PBE0-D3(BJ) run on gas-phase reaction Co(dmamp)3 → Co(dmamp)2 + dmamp, dmamp: 1-dimethylamino-2-methyl-2-propoxo (remark: a ground state's spin is unsure) finished: Co-O internuclear distance to the outgoing ligand in the undissociated reactant = 1.785 angstrom, Co-N internuclear distance to the outgoing ligand in the undissociated reactant = 4.705 angstrom, Wiberg-Mayer bond order to the leaving group (total) = 0.68, relaxed stretching force constant of the bond being broken = 300 N/m, net Bader charge on the leaving group in the reactant = -0.57 e, unrelaxed electronic dissociation energy = 325 kJ mol⁻¹
PBE0-D3(BJ) run on gas-phase reaction Co(dmap)3 → Co(dmap)2 + dmap, dmap: 1-dimethylamino-2-propoxo (remark: a ground state's spin is unsure) finished: Co-O internuclear distance to the outgoing ligand in the undissociated reactant = 1.917 angstrom, Co-N internuclear distance to the outgoing ligand in the undissociated reactant = 4.474 angstrom, Wiberg-Mayer bond order to the leaving group (total) = 0.46, relaxed stretching force constant of the bond being broken = 169 N/m, net Bader charge on the leaving group in the reactant = -0.68 e, unrelaxed electronic dissociation energy = 221 kJ mol⁻¹